DFT results

We ran r2SCAN meta-GGA on molybdenum on an osmium site at an I2-type (0001) stacking fault in hexagonal osmium (space group P6_3/mmc) (remark: not checked against measurements; the reference site may not be converged) and found that its segregation energy (on the site nearest the fault plane, negative if bound) is -0.027 eV.
When Ga solute atom at an In lattice site, coherent TB on (111), in cubic indium arsenide (space group F-43m) (a rotation twin, charge 0) is calculated with HSE06 on r2SCAN geometries (remark: not checked against measurements), the segregation energy (on the site nearest the fault plane, negative if bound) is 0.015 eV and the segregation energy (on the lowest site near the fault, negative if bound) is 0.001 eV.
When Al_Ge at the (111) intrinsic stacking fault in cubic germanium (space group Fd-3m) (charge -1) is calculated with HSE06 on r2SCAN geometries (VASP) (remark: not checked against measurements), the segregation energy (on the site nearest the fault plane, negative if bound) is 0.001 eV and the segregation energy (on the lowest site near the fault, negative if bound) is -0.005 eV.
We ran HSE06 on r2SCAN geometries on Bi on Si's site at the extrinsic stacking fault on (111) in SiC (space group F-43m) (charge +1) (remark: not checked against measurements) and found that its segregation energy (on the site nearest the fault plane, negative if bound, from the side of the polar fault on which the guest's energy is lower) is 0.209 eV and its segregation energy (on the lowest site near the fault, negative if bound, from the side of the polar fault on which the guest's energy is lower) is 0.060 eV.
We ran PBEsol on r2SCAN geometries on Mg_Ga at the (111) intrinsic stacking fault in cubic gallium nitride (space group F-43m) (charge -1) (remark: not checked against measurements) and found that its segregation energy (on the site nearest the fault plane, negative if bound, from the side of the polar fault on which the guest's energy is lower) is 0.047 eV and its segregation energy (on the lowest site near the fault, negative if bound, from the side of the polar fault on which the guest's energy is lower) is -0.005 eV.
When Co/Si-terminated CoSi(100) with one Si atom 3.0 Å below the surface replaced by O (O relaxes off the site) is calculated with RPBE on rescaled rev-vdW-DF2 geometries (remark: the same calculation in rev-vdW-DF2 missed its lab check on pure metals), the segregation energy (from the like site 4.4 Å deep, negative if this site is favored) is -0.47 eV.
We ran r2SCAN meta-GGA on an interstitial Na atom at the (10-10) inversion domain boundary (IDB* structure) in hexagonal zinc oxide (space group P6_3mc) (charge +1) (remark: not checked against measurements) and found that its segregation energy (on the lowest site in the fault, negative if bound) is -0.770 eV.
When H interstitial at the (111) intrinsic stacking fault in cubic iridium (space group Fm-3m) is calculated with RPBE on r2SCAN geometries (remark: not checked against measurements), the segregation energy (on the lowest site in the fault, negative if bound) is -0.001 eV.
We ran RPBE on rescaled rev-vdW-DF2 geometries on Ta substituting for one Ni atom at a depth of 0.7 Å in Si-terminated NiSi2(111) (remark: the same calculation in rev-vdW-DF2 missed its lab check on pure metals; reference state: a whole plane shifted sideways, so it may depend on the slab's size) and found that its segregation energy (from the like site 3.8 Å deep, negative if this site is favored) is -0.79 eV.
We ran rev-vdW-DF2 on Co-doped Ta(110) (one substitutional dopant, site 2.2 Å below the surface) (remark: this method missed its lab check on pure metals; its moment differs between functionals, so its structure may too; reference state: a lower magnetic state may have been missed) and found that its segregation energy (from the like site 4.6 Å deep, negative if this site is favored) is 0.33 eV.
We ran RPBE on r2SCAN geometries on Rh_Cu at the (111) intrinsic stacking fault in cubic copper (space group Fm-3m) (remark: not checked against measurements) and found that its segregation energy (on the site nearest the fault plane, negative if bound) is 0.021 eV and its segregation energy (on the lowest site near the fault, negative if bound) is -0.006 eV.
We ran RPBE on r2SCAN geometries on Sc on W's site at the coherent twin boundary on (112) in W (space group Im-3m) (remark: not checked against measurements) and found that its segregation energy (on the site nearest the fault plane, negative if bound) is -0.009 eV.
We ran PBEsol on r2SCAN geometries on Pt_Al at the unstable stacking fault along the 1/6[11-2] slip path on (111) in cubic aluminum (space group Fm-3m) (remark: not checked against measurements) and found that its segregation energy (on the site nearest the fault plane, negative if bound) is -0.009 eV and its segregation energy (on the lowest site near the fault, negative if bound) is -0.046 eV.
When Si on Rh's site at the coherent twin boundary on (111) in Rh (space group Fm-3m) is calculated with RPBE on r2SCAN geometries (remark: not checked against measurements), the segregation energy (on the site nearest the fault plane, negative if bound) is -0.057 eV and the segregation energy (on the lowest site near the fault, negative if bound) is -0.060 eV.
We ran r2SCAN (VASP) on Ti on Ga's site at the intrinsic stacking fault on (111) in GaAs (space group F-43m) (charge +1) (remark: not checked against measurements; uncertain by about 0.005 eV from the potential step across the fault) and found that its segregation energy (on the site nearest the fault plane, negative if bound, from the side of the polar fault on which the guest's energy is lower) is -0.106 eV.
We ran r2SCAN meta-GGA on substitutional V on the Ti site at a stacking fault on the (001) plane in orthorhombic titanium disilicide (space group Fddd) (with a shift of 1/4[110], axes b < a < c) (remark: not checked against measurements) and found that its segregation energy (on the site nearest the fault plane, negative if bound) is -0.012 eV and its segregation energy (on the lowest site near the fault, negative if bound) is -0.024 eV.
We ran RPBE on rescaled r2SCAN geometries (VASP) on Cu on Ru's site at the intrinsic stacking fault on (111) in Ru (space group Fm-3m) (remark: not checked against measurements) and found that its segregation energy (on the site nearest the fault plane, negative if bound) is 0.303 eV and its segregation energy (on the lowest site near the fault, negative if bound) is -0.063 eV.
We ran RPBE on rescaled r2SCAN geometries (VASP) on Li on Au's site at the intrinsic stacking fault on (111) in Au (space group Fm-3m) (remark: not checked against measurements) and found that its segregation energy (on the site nearest the fault plane, negative if bound) is 0.017 eV and its segregation energy (on the lowest site near the fault, negative if bound) is 0.001 eV.
When Co_Pt at the (111) intrinsic stacking fault in cubic platinum (space group Fm-3m) is calculated with r2SCAN meta-GGA (remark: not checked against measurements; this method probably overstates the magnetism), the segregation energy (on the site nearest the fault plane, negative if bound) is 0.143 eV and the segregation energy (on the lowest site near the fault, negative if bound) is -0.029 eV.
When P in place of one Zr atom 1.1 Å below the Si-terminated ZrSi2(021) surface (axes c < a < b, P relaxes off the site) is calculated with r2SCAN+rVV10 on rescaled rev-vdW-DF2 geometries (remark: the same calculation in rev-vdW-DF2 missed its lab check on pure metals; a whole plane shifted sideways, so it may depend on the slab's size; metastable, as a structure with a displaced host atom lies lower; reference state: metastable, as a structure with a displaced host atom lies lower), the segregation energy (from the like site 4.6 Å deep, negative if this site is favored) is -0.90 eV.
We ran PBEsol on rescaled r2SCAN geometries (VASP) on C solute atom at an In lattice site, coherent TB on (111), in cubic indium phosphide (space group F-43m) (a rotation twin, charge +1) (remark: not checked against measurements; uncertain by about 0.005 eV from the potential step across the fault) and found that its segregation energy (on the site nearest the fault plane, negative if bound, from the side of the polar fault on which the guest's energy is lower) is 0.042 eV and its segregation energy (on the lowest site near the fault, negative if bound, from the side of the polar fault on which the guest's energy is lower) is -0.040 eV.
When Ga substituting for Ti at the cation-centred (111) coherent twin boundary in cubic titanium nitride (space group Fm-3m) is calculated with PBEsol on r2SCAN geometries (remark: not checked against measurements), the segregation energy (on the site nearest the fault plane, negative if bound) is 0.735 eV and the segregation energy (on the lowest site near the fault, negative if bound) is -0.105 eV.
When interstitial K at the extrinsic stacking fault on (111) in Si (space group Fd-3m) (charge +1) is calculated with PBEsol on rescaled r2SCAN geometries (VASP) (remark: not checked against measurements), the segregation energy (on the lowest site in or beside the fault, negative if bound) is -1.476 eV.
When copper interstitial at the I_2 intrinsic stacking fault on the (0001) plane in hexagonal indium nitride (space group P6_3mc) (charge +1) is calculated with HSE06 on r2SCAN geometries (remark: not checked against measurements), the segregation energy (on the lowest site in the fault, negative if bound, from the side of the polar fault on which the guest's energy is lower) is -0.160 eV.
We ran rev-vdW-DF2 on N substituting for one Al atom at a depth of 2.3 Å in Al-terminated θ-CuAl2(001) (N relaxes off the site) (remark: this method missed its lab check on pure metals; metastable, as a structure with a displaced host atom lies lower; reference state: metastable, as a structure with a displaced host atom lies lower) and found that its segregation energy (from the like site 4.7 Å deep, negative if this site is favored) is 0.01 eV.
When Zn_Ga at the (111) intrinsic stacking fault in cubic gallium phosphide (space group F-43m) (charge -1) is calculated with r2SCAN (VASP) (remark: not checked against measurements; uncertain by about 0.005 eV from the potential step across the fault), the segregation energy (on the site nearest the fault plane, negative if bound, from the side of the polar fault on which the guest's energy is lower) is 0.010 eV and the segregation energy (on the lowest site near the fault, negative if bound, from the side of the polar fault on which the guest's energy is lower) is 0.002 eV.
We ran PBEsol on r2SCAN geometries on Te on Hf's site at the I2 stacking fault on (0001) in Hf (space group P63/mmc) (remark: not checked against measurements) and found that its segregation energy (on the site nearest the fault plane, negative if bound) is -0.575 eV.
When Mo substituting for Ru at the (112) antiphase boundary in cubic ruthenium aluminide (space group Pm-3m) (with a shift of 1/2[11-1], after sliding sideways from the ideal structure) is calculated with r2SCAN meta-GGA (remark: not checked against measurements), the segregation energy (on the site nearest the fault plane, negative if bound) is -1.047 eV.
When Cl in place of one Si atom 0.4 Å below the Sc-terminated ScSi(010) surface (axes c < a < b, Cl relaxes off the site) is calculated with RPBE on rescaled rev-vdW-DF2 geometries (remark: the same calculation in rev-vdW-DF2 missed its lab check on pure metals; reference state: run without spin, though it may be magnetic), the segregation energy (from the like site 5.4 Å deep, negative if this site is favored) is -2.26 eV.
We ran RPBE on rescaled rev-vdW-DF2 geometries on the Si-terminated IrSi(011) slab with Mg substituted at one Si site 2.7 Å below the surface (axes b < a < c) (remark: the same calculation in rev-vdW-DF2 missed its lab check on pure metals; reference state: a whole plane shifted sideways, so it may depend on the slab's size) and found that its segregation energy (from the like site 4.5 Å deep, negative if this site is favored) is -0.38 eV.
We ran r2SCAN meta-GGA on Se_N at the (10-10) IDB* inversion domain boundary in hexagonal aluminum nitride (space group P6_3mc) (charge +1) (remark: not checked against measurements) and found that its segregation energy (on the site nearest the fault plane, negative if bound) is 0.109 eV and its segregation energy (on the lowest site near the fault, negative if bound) is -0.089 eV.
When In_C at the (111) intrinsic stacking fault in cubic carbon (space group Fd-3m) (charge -1) is calculated with HSE06 on r2SCAN geometries (VASP) (remark: not checked against measurements), the segregation energy (on the site nearest the fault plane, negative if bound) is -0.974 eV.